Simulation summary

Ta₂NbFe₉ in R3̄m, rhombohedral, Nb_Fe⁰ defect (site 2 of 3), 36-atom cell, from the pure elements / r2SCAN / E_f: 0.85 eV
Nb2WSi6 in C222, neutral Nb-on-W antisite, 36-atom cell, from the pure elements / PET-MAD-S 1.6 (machine-learned potential) / E_f: -0.95 eV
SnGeS₂Se₂ in P2₁/m, monoclinic, Ga_Sn defect, 1 in 4 / HLE17 (remark: doubtful: the moment doesn't fit the electron count, so bands are partly filled on this k-mesh) / total magnetization of the cell: 0.780 Bohr magnetons / largest on-site spin moment: 0.187 Bohr magnetons
D03 Fe3Ga in Fm-3m, Au substituting for Fe (next to 4 Fe and 4 Ga), 1 in 24 / PBEsol / ΔE_sub: 0.52 eV
InGaAl2P4 in P2221, neutral In vacancy, 32-atom cell / r2SCAN / avg. 1NN radial relaxation around the defect (+ outward, − inward): -0.049 Å / greatest distance moved by any host atom: 0.125 Å
WRu₃Ge₄ in R3, rhombohedral, V_Ru⁰ defect, 32-atom cell / PBEsol / density of states N(E) averaged over approximately E_F ± 0.4 eV: 0.599 states/eV per atom
PtIn in Pm3̄m, cubic / PBEsol / volume: 17.4 Å^3/atom
PoHgSe₂ in C2/m, monoclinic, freestanding sheet, 2 layers / HSEsol / theoretical band gap E_g: 1.23 eV
Sc₃CoGa₃Ge₂ in P31m, trigonal / LDA / density of states N(E) averaged over approximately E_F ± 0.4 eV: 0.380 states/eV per atom
(112̄0) SrMgAu₂Ge₂ surface in P3̄m1, trigonal, 6.6 Å film / LDA (remark: doubtful: it includes the strain energy of another functional's geometry) / specific surface energy: 1.02 J m-2
RuPt in R-3m, (10-11) surface, 4.7 Å film / HSE12s / theoretical band gap E_g: 0.00 eV
Cd₂HgS₃ in P6₃mc, hexagonal, Hᵢ⁰ defect, 36-atom cell / r2SCAN / greatest distance moved by any host atom: 0.706 Å
SnSSe in P6₃mc, hexagonal / LDA / theoretical minimum vertical band gap: 0.902 eV
BaSr₇Ti₈O₂₄ in Pm3̄m, cubic, La_Sr defect (site 3 of 3), 1 in 7 / r2SCAN / a-axis length: 7.854 Å / relative change in volume per atom: 0.225 %
Mg₃Y₄Bi in R3̄m, rhombohedral / HSE12s / theoretical band gap E_g: 0.00 eV
TaIr4Al5 in P4/mmm, Ga substituting for Al (site 2 of 3), 1 in 20 / MS-B86bl (remark: doubtful: it includes the strain energy of another functional's geometry) / ΔE_sub: 0.60 eV
HoVO4 in I41/amd / rev-vdW-DF2+U / net magnetization: 0.67 Bohr magnetons per atom
(010) Pb₄SnS₂Se₃ surface in Cm, monoclinic, 8.5 Å film / TM (remark: doubtful: it includes the strain energy of another functional's geometry) / specific surface energy: 0.37 J m-2
(100) tetragonal perovskite SrNbO₃ surface in I4/mcm, tetragonal, 8.5 Å film / MACE-MPA-0 (machine-learned potential) / specific surface energy: 1.01 J m-2
ScSbTe in I4/mmm, tetragonal, Nᵢ⁰ defect, 30-atom cell, from the pure elements / r2SCAN (remark: doubtful) / E_f: 1.49 eV
HfZr₂TiTe₈ in P2/m, monoclinic, Br_Te defect (next to 1 Ti and 2 Zr), 1 in 16 / OFR2 / density of states N(E) averaged over approximately E_F ± 0.4 eV: 0.402 states/eV per atom
CdZn₅S₅Se in R3, rhombohedral, Zn_Cd⁰ defect, 48-atom cell / DD-r²SCANH / theoretical largest energy gap near the Fermi level: 3.511 eV / theoretical HOMO-LUMO energy gap ΔE_HL: 3.511 eV
IrRh3 in Pmmm, (110) surface, 8.8 Å film / LDA (remark: doubtful: it includes the strain energy of another functional's geometry) / specific surface energy: 2.71 J m-2
La₂PdCuGe₂ in P6̄m2, hexagonal, V_Cu⁰ defect, 24-atom cell / PBEsol / density of states N(E) averaged over approximately E_F ± 0.4 eV: 0.685 states/eV per atom